Calculated properties

Formula	Symmetry	Method	Remark	Result
TaRu	Cmmm, orthorhombic	r2SCAN meta-GGA	-	calculated band-gap energy 0.0 eV
Ba2Ag(BO3)2	C2/m	r2SCAN shifted to the HSE06 gap	-	refractive index extrapolated to infinite wavelength 2.29; electronic part of the relative permittivity (ε_el) 5.26; Δn (long-wavelength limit) 1.220; refractive-index anisotropy at 589 nm 3.873; direct-transition absorption onset at α = 1 × 10⁴ cm⁻¹ 2.05 eV; calculated optical absorption onset relative to E_g 0.08 eV
RbSc3O5	Pnma, orthorhombic	r2SCAN meta-GGA	-	formation energy per atom -3.5 eV/atom
Rb2PuSe3	C2/m, monoclinic	r2SCAN+rVV10	-	electron m* (∥ a) 5.1 m0; electron effective mass along the b axis 14 m0
Sc5ZrZn4	P4/mmm	r2SCAN meta-GGA	metallic, and in good metals electrons carry most of the heat	carrier thermal conductivity at room temperature according to the Wiedemann–Franz law 13 W/mK; K/G 1.63; longitudinal wave velocity 5.45 km/s; transverse acoustic velocity 3.17 km/s; average sound velocity 3.51 km/s; Debye temperature (Θ_D) 388 K; minimum lattice thermal conductivity 0.90 W/mK
HfNi6Al	P4/mmm, tetragonal	r2SCAN meta-GGA	-	CIELAB lightness L* 83; CIELAB a* 1; b* coordinate in CIELAB colour space 6; CIELAB chroma 6
Eu3V2O8	C2	r2SCAN meta-GGA	-	mean atomic volume 14 A^3/atom
Mg2HfRh5B2	P4/mbm, tetragonal	r2SCAN meta-GGA	-	unscreened Drude plasma frequency ħω_p 3.41 eV; lowest principal unscreened plasma frequency 2.95 eV; lowest plasmon energy 16.73 eV; solar absorptance at zero transmittance 45 %; daylight transmission at 10 nm thickness 28 %; width of the hyperbolic frequency range 0.00 eV